Computed values

When [Ti(C<sub>2</sub>H<sub>5</sub>O<sub>2</sub>)(OH)<sub>3</sub>] (solvent: water) (distorted trigonal bipyramidal, singlet, ligand bound by 1 alcohol O and 1 alcohol OH, protonated at coordinated alcohol O; ligand, in any protonation state: ethylene glycol) is calculated with ωB97M-V/SMD//B3LYP-D4 with no outer waters, the intrinsic atomic orbital (IAO) charge of the Ti atom is 1.49 e, the intrinsic atomic orbital charge on the ethylene glycol ligand is -0.27 e, the mean IAO fragment charge per hydroxido ligand is -0.41 e and the q<sub>IAO</sub>(most positive H) is 0.424 e.

When aqueous [Ti(OH)3(H2O)3]⁺ (distorted octahedral, singlet) is calculated with ωB97M-V/SMD//B3LYP-D4 with no outer waters, the intrinsic atomic orbital (IAO) charge of the Ti atom is 1.50 e, the ⟨q<sub>IAO</sub>⟩ of the H₂O ligands is 0.17 e, the mean IAO fragment charge per hydroxido ligand is -0.34 e and the q<sub>IAO</sub>(most positive H) is 0.441 e.

When aqueous [TiF(H2O)5]³⁺ (octahedral, singlet) is calculated with ωB97M-V/SMD//B3LYP-D4 with no outer waters, the intrinsic atomic orbital (IAO) charge of the Ti atom is 1.73 e, the F ligand charge (IAO) is -0.35 e, the ⟨q<sub>IAO</sub>⟩ of the H₂O ligands is 0.33 e and the q<sub>IAO</sub>(most positive H) is 0.480 e.

When aqueous [TiOF(H2O)4]⁺ (distorted octahedral, singlet) is calculated with ωB97M-V/SMD//B3LYP-D4 with no outer waters, the intrinsic atomic orbital (IAO) charge of the Ti atom is 1.46 e, the F ligand charge (IAO) is -0.56 e, the ⟨q<sub>IAO</sub>⟩ of the H₂O ligands is 0.18 e, the intrinsic atomic orbital (IAO) partial charge of the oxo ligand is -0.63 e and the q<sub>IAO</sub>(most positive H) is 0.450 e.

We ran ωB97M-V/SMD//B3LYP-D4 with no outer waters on [TiF<sub>3</sub>(H<sub>2</sub>O)<sub>3</sub>] (solvent: water) (octahedral structure, 2S + 1 = 2) and found that its intrinsic atomic orbital (IAO) charge of the Ti atom is 1.45 e, its mean IAO partial charge on the F ligands is -0.64 e, its ⟨q<sub>IAO</sub>⟩ of the H₂O ligands is 0.15 e, its q<sub>IAO</sub>(most positive H) is 0.436 e and its spin density condensed to the titanium atom is 0.96.

When [TiO(HPO<sub>4</sub>)(H<sub>2</sub>O)<sub>4</sub>] (solvent: water) (distorted octahedral, singlet, ligand bound by 1 phosphoryl O, protonated at phosphoryl O; ligand, in any protonation state: phosphate) is calculated with ωB97M-V/SMD//B3LYP-D4 with no outer waters, the intrinsic atomic orbital (IAO) charge of the Ti atom is 1.41 e, the IAO fragment charge of the HPO<sub>4</sub> ligand is -1.36 e, the ⟨q<sub>IAO</sub>⟩ of the H₂O ligands is 0.15 e, the intrinsic atomic orbital (IAO) partial charge of the oxo ligand is -0.64 e and the q<sub>IAO</sub>(most positive H) is 0.451 e.

We ran ωB97M-V/SMD//B3LYP-D4 with no outer waters on [TiCl<sub>5</sub>(H<sub>2</sub>O)]⁻ in aqueous solution (singlet octahedral complex) and found that its intrinsic atomic orbital (IAO) charge of the Ti atom is 1.04 e, its mean IAO partial charge on the Cl ligands is -0.44 e, its aqua ligand charge (IAO) is 0.17 e and its q<sub>IAO</sub>(most positive H) is 0.434 e.

We ran ωB97M-V/SMD//B3LYP-D4 with no outer waters on [Ti(C<sub>6</sub>H<sub>5</sub>O<sub>7</sub>)(OH)<sub>2</sub>(H<sub>2</sub>O)]⁻ in aqueous solution (distorted octahedral, singlet, ligand bound by 1 alcohol O and 2 carboxyl O, protonated at carboxyl O; ligand, in any protonation state: citrate) and found that its intrinsic atomic orbital (IAO) charge of the Ti atom is 1.48 e, its intrinsic atomic orbital charge on the citrate ligand is -1.88 e, its aqua ligand charge (IAO) is 0.18 e, its mean IAO fragment charge per hydroxido ligand is -0.39 e and its q<sub>IAO</sub>(most positive H) is 0.442 e.